Relaxed structures from a DFT study of H2O adsorbed on Ru(0001) precovered with 5.9 Cl per nm²

They can include metastable forms and reference structures, such as a clean host or a free molecule. Learned potentials proposed many of the starting structures, and made any amorphous part.

A slab (Cl6H2ORu64), relaxed in rev-vdW-DF2 with the first 32 atoms held:
73
Lattice="10.8425 0 0 -5.4212 9.3898 0 0 0 22.5" pbc="T T F"
Ru 0 1.565 6
Ru 2.711 1.565 6
Ru 5.421 1.565 6
Ru 8.132 1.565 6
Ru -1.355 3.912 6
Ru 1.355 3.912 6
Ru 4.066 3.912 6
Ru 6.777 3.912 6
Ru -2.711 6.26 6
Ru 0 6.26 6
Ru 2.711 6.26 6
Ru 5.421 6.26 6
Ru -4.066 8.607 6
Ru -1.355 8.607 6
Ru 1.355 8.607 6
Ru 4.066 8.607 6
Ru 1.355 0.783 8.138
Ru 4.066 0.783 8.138
Ru 6.777 0.783 8.138
Ru 9.487 0.783 8.138
Ru 0 3.13 8.138
Ru 2.711 3.13 8.138
Ru 5.421 3.13 8.138
Ru 8.132 3.13 8.138
Ru -1.355 5.477 8.138
Ru 1.355 5.477 8.138
Ru 4.066 5.477 8.138
Ru 6.777 5.477 8.138
Ru -2.711 7.825 8.138
Ru 0 7.825 8.138
Ru 2.711 7.825 8.138
Ru 5.421 7.825 8.138
Ru -1.356 3.912 10.25
Ru 0.011 1.563 10.265
Ru 2.716 1.551 10.291
Ru 5.423 1.56 10.256
Ru 8.13 1.554 10.279
Ru 1.359 3.903 10.268
Ru 4.078 3.91 10.266
Ru 6.775 3.906 10.273
Ru -2.7 6.259 10.262
Ru 0.002 6.272 10.278
Ru 2.718 6.266 10.271
Ru 5.424 6.255 10.273
Ru -4.057 8.61 10.275
Ru -1.347 8.611 10.289
Ru 1.364 8.601 10.29
Ru 4.07 8.602 10.278
Ru 1.321 0.794 12.343
Ru 4.086 0.797 12.338
Ru 6.755 0.794 12.33
Ru 9.524 0.784 12.317
Ru -0.03 3.146 12.309
Ru 2.708 3.145 12.312
Ru 5.428 3.111 12.325
Ru 8.157 3.144 12.316
Ru -1.35 5.449 12.31
Ru 4.046 5.447 12.32
Ru 1.379 5.466 12.304
Ru 6.774 5.489 12.312
Ru -2.725 7.81 12.322
Ru 2.727 7.835 12.35
Ru 5.435 7.798 12.31
Ru -0.011 7.808 12.355
Cl 5.45 1.618 14.274
Cl -1.385 3.934 14.278
Cl 2.723 4.66 14.262
Cl 6.829 6.935 14.274
Cl -0.052 0.668 14.41
O 2.817 7.858 14.54
Cl -0.158 7.546 14.706
H 1.867 7.857 14.854
H 3.252 8.674 14.858

A slab (Cl6H2ORu64), relaxed in rev-vdW-DF2 with the first 32 atoms held:
73
Lattice="10.8425 0 0 -5.4212 9.3898 0 0 0 22.5" pbc="T T F"
Ru 0 1.565 6
Ru 2.711 1.565 6
Ru 5.421 1.565 6
Ru 8.132 1.565 6
Ru -1.355 3.912 6
Ru 1.355 3.912 6
Ru 4.066 3.912 6
Ru 6.777 3.912 6
Ru -2.711 6.26 6
Ru 0 6.26 6
Ru 2.711 6.26 6
Ru 5.421 6.26 6
Ru -4.066 8.607 6
Ru -1.355 8.607 6
Ru 1.355 8.607 6
Ru 4.066 8.607 6
Ru 1.355 0.783 8.138
Ru 4.066 0.783 8.138
Ru 6.777 0.783 8.138
Ru 9.487 0.783 8.138
Ru 0 3.13 8.138
Ru 2.711 3.13 8.138
Ru 5.421 3.13 8.138
Ru 8.132 3.13 8.138
Ru -1.355 5.477 8.138
Ru 1.355 5.477 8.138
Ru 4.066 5.477 8.138
Ru 6.777 5.477 8.138
Ru -2.711 7.825 8.138
Ru 0 7.825 8.138
Ru 2.711 7.825 8.138
Ru 5.421 7.825 8.138
Ru 0.012 1.572 10.287
Ru 2.707 1.558 10.27
Ru 5.426 1.558 10.261
Ru 8.136 1.571 10.269
Ru -1.346 3.899 10.283
Ru 1.35 3.911 10.282
Ru 4.075 3.92 10.271
Ru 6.785 3.912 10.272
Ru -2.718 6.258 10.271
Ru 0.012 6.255 10.264
Ru 2.716 6.254 10.27
Ru 5.425 6.254 10.299
Ru -4.065 8.607 10.269
Ru -1.349 8.605 10.266
Ru 1.358 8.608 10.261
Ru 4.078 8.594 10.268
Ru 1.345 0.744 12.339
Ru 4.075 0.795 12.313
Ru 6.791 0.772 12.316
Ru 9.467 0.784 12.303
Ru 2.72 3.101 12.304
Ru 5.404 3.109 12.313
Ru 8.109 3.156 12.334
Ru 6.779 5.435 12.346
Ru -1.332 5.499 12.294
Ru 1.393 5.49 12.328
Ru 4.037 5.494 12.348
Ru -2.691 7.824 12.323
Ru -0.008 7.817 12.31
Ru 5.45 7.838 12.34
Ru 2.708 7.851 12.312
Ru 0.001 3.132 12.362
Cl 8.062 0.036 14.27
Cl 4.087 2.248 14.273
Cl -1.236 7.082 14.283
Cl 7.514 4.243 14.431
Cl 2.623 5.457 14.43
Cl -4.624 8.939 14.387
O -0.021 3.239 14.596
H -0.876 3.642 14.864
H 0.682 3.87 14.866

A slab (Cl6H2ORu64), relaxed in rev-vdW-DF2 with the first 32 atoms held:
73
Lattice="10.8425 0 0 -5.4212 9.3898 0 0 0 22.5" pbc="T T F"
Ru 0 1.565 6
Ru 2.711 1.565 6
Ru 5.421 1.565 6
Ru 8.132 1.565 6
Ru -1.355 3.912 6
Ru 1.355 3.912 6
Ru 4.066 3.912 6
Ru 6.777 3.912 6
Ru -2.711 6.26 6
Ru 0 6.26 6
Ru 2.711 6.26 6
Ru 5.421 6.26 6
Ru -4.066 8.607 6
Ru -1.355 8.607 6
Ru 1.355 8.607 6
Ru 4.066 8.607 6
Ru 1.355 0.783 8.138
Ru 4.066 0.783 8.138
Ru 6.777 0.783 8.138
Ru 9.487 0.783 8.138
Ru 0 3.13 8.138
Ru 2.711 3.13 8.138
Ru 5.421 3.13 8.138
Ru 8.132 3.13 8.138
Ru -1.355 5.477 8.138
Ru 1.355 5.477 8.138
Ru 4.066 5.477 8.138
Ru 6.777 5.477 8.138
Ru -2.711 7.825 8.138
Ru 0 7.825 8.138
Ru 2.711 7.825 8.138
Ru 5.421 7.825 8.138
Ru -4.059 8.605 10.25
Ru 0.003 1.568 10.289
Ru 2.708 1.568 10.274
Ru 5.434 1.567 10.272
Ru 8.141 1.563 10.287
Ru -1.344 3.903 10.276
Ru 1.352 3.912 10.284
Ru 4.075 3.911 10.267
Ru 6.781 3.904 10.277
Ru 0.004 6.246 10.28
Ru -2.701 6.26 10.269
Ru 2.708 6.254 10.255
Ru 5.423 6.252 10.277
Ru -1.351 8.594 10.27
Ru 1.365 8.608 10.26
Ru 4.071 8.614 10.277
Ru 1.356 0.749 12.32
Ru 4.082 0.759 12.299
Ru 6.761 0.765 12.322
Ru 2.744 3.13 12.319
Ru 5.382 3.141 12.339
Ru 8.126 3.147 12.324
Ru -1.376 5.468 12.323
Ru 1.378 5.493 12.331
Ru 4.044 5.495 12.319
Ru 6.792 5.459 12.316
Ru -2.733 7.832 12.32
Ru -0.001 7.836 12.309
Ru 2.719 7.801 12.308
Ru 5.454 7.838 12.314
Ru 9.464 0.779 12.352
Ru 0.022 3.133 12.356
Cl 8.108 4.721 14.267
Cl 2.691 6.31 14.28
Cl -4.016 8.599 14.274
Cl 0.04 9.268 14.277
Cl 4.018 3.001 14.396
O 0.113 3.155 14.558
Cl 9.124 0.787 14.701
H -0.441 2.369 14.846
H 1.03 2.977 14.846

A slab (Cl6H2ORu64), relaxed in rev-vdW-DF2 with the first 32 atoms held:
73
Lattice="10.8425 0 0 -5.4212 9.3898 0 0 0 22.5" pbc="T T F"
Ru 0 1.565 6
Ru 2.711 1.565 6
Ru 5.421 1.565 6
Ru 8.132 1.565 6
Ru -1.355 3.912 6
Ru 1.355 3.912 6
Ru 4.066 3.912 6
Ru 6.777 3.912 6
Ru -2.711 6.26 6
Ru 0 6.26 6
Ru 2.711 6.26 6
Ru 5.421 6.26 6
Ru -4.066 8.607 6
Ru -1.355 8.607 6
Ru 1.355 8.607 6
Ru 4.066 8.607 6
Ru 1.355 0.783 8.138
Ru 4.066 0.783 8.138
Ru 6.777 0.783 8.138
Ru 9.487 0.783 8.138
Ru 0 3.13 8.138
Ru 2.711 3.13 8.138
Ru 5.421 3.13 8.138
Ru 8.132 3.13 8.138
Ru -1.355 5.477 8.138
Ru 1.355 5.477 8.138
Ru 4.066 5.477 8.138
Ru 6.777 5.477 8.138
Ru -2.711 7.825 8.138
Ru 0 7.825 8.138
Ru 2.711 7.825 8.138
Ru 5.421 7.825 8.138
Ru 0 1.551 10.287
Ru 2.711 1.565 10.269
Ru 5.419 1.573 10.271
Ru 8.148 1.563 10.283
Ru -1.359 3.906 10.269
Ru 1.373 3.908 10.268
Ru 4.073 3.912 10.299
Ru 6.781 3.906 10.272
Ru 5.419 6.248 10.271
Ru -2.702 6.259 10.261
Ru 0.001 6.257 10.261
Ru 2.718 6.258 10.27
Ru -4.062 8.614 10.27
Ru -1.35 8.603 10.266
Ru 1.366 8.599 10.264
Ru 4.065 8.613 10.282
Ru 1.383 0.811 12.339
Ru 4.075 0.766 12.323
Ru 6.769 0.751 12.295
Ru -0.012 3.147 12.303
Ru 2.713 3.098 12.34
Ru 5.459 3.149 12.345
Ru 8.098 3.137 12.334
Ru -1.339 5.47 12.316
Ru 1.331 5.466 12.312
Ru 4.037 5.494 12.348
Ru 6.786 5.503 12.313
Ru -2.717 7.81 12.313
Ru 0.003 7.836 12.311
Ru 2.719 7.785 12.329
Ru 5.451 7.831 12.304
Ru 9.486 0.781 12.363
Cl -0.065 4.736 14.27
Cl -3.969 7.074 14.273
Cl 0.025 9.268 14.283
Cl 2.15 1.88 14.386
Cl 6.857 3.112 14.431
Cl 3.362 6.731 14.429
O 9.377 0.745 14.599
H 8.598 1.28 14.866
H 3.765 9.21 14.869

A slab (Cl6H2ORu64), relaxed in rev-vdW-DF2 with the first 32 atoms held:
73
Lattice="10.8425 0 0 -5.4212 9.3898 0 0 0 22.5" pbc="T T F"
Ru 0 1.565 6
Ru 2.711 1.565 6
Ru 5.421 1.565 6
Ru 8.132 1.565 6
Ru -1.355 3.912 6
Ru 1.355 3.912 6
Ru 4.066 3.912 6
Ru 6.777 3.912 6
Ru -2.711 6.26 6
Ru 0 6.26 6
Ru 2.711 6.26 6
Ru 5.421 6.26 6
Ru -4.066 8.607 6
Ru -1.355 8.607 6
Ru 1.355 8.607 6
Ru 4.066 8.607 6
Ru 1.355 0.783 8.138
Ru 4.066 0.783 8.138
Ru 6.777 0.783 8.138
Ru 9.487 0.783 8.138
Ru 0 3.13 8.138
Ru 2.711 3.13 8.138
Ru 5.421 3.13 8.138
Ru 8.132 3.13 8.138
Ru -1.355 5.477 8.138
Ru 1.355 5.477 8.138
Ru 4.066 5.477 8.138
Ru 6.777 5.477 8.138
Ru -2.711 7.825 8.138
Ru 0 7.825 8.138
Ru 2.711 7.825 8.138
Ru 5.421 7.825 8.138
Ru 0.003 1.562 10.248
Ru 8.134 1.545 10.275
Ru 2.716 1.551 10.28
Ru 5.426 1.56 10.251
Ru -1.346 3.915 10.264
Ru 1.354 3.918 10.268
Ru 4.079 3.914 10.265
Ru 6.773 3.913 10.27
Ru -2.698 6.263 10.271
Ru 0.004 6.267 10.286
Ru 2.717 6.266 10.278
Ru 5.422 6.263 10.283
Ru -4.063 8.603 10.273
Ru -1.345 8.603 10.286
Ru 1.36 8.599 10.291
Ru 4.067 8.599 10.282
Ru 1.331 0.8 12.319
Ru 4.088 0.793 12.328
Ru 6.753 0.793 12.328
Ru 9.516 0.797 12.321
Ru -0.001 3.106 12.312
Ru 5.42 3.1 12.32
Ru 8.136 3.143 12.294
Ru 2.718 3.153 12.3
Ru -1.364 5.445 12.323
Ru 1.37 5.46 12.324
Ru 4.051 5.454 12.324
Ru 6.788 5.454 12.317
Ru -2.744 7.846 12.335
Ru 5.449 7.821 12.33
Ru -0.017 7.799 12.355
Ru 2.727 7.839 12.356
Cl -0.058 1.621 14.288
Cl 5.435 1.604 14.276
Cl 8.197 4.551 14.284
Cl 2.729 4.651 14.267
Cl -4.103 7.693 14.383
O 2.791 7.879 14.556
Cl -0.171 7.495 14.704
H 1.833 7.798 14.845
H 3.107 8.751 14.863
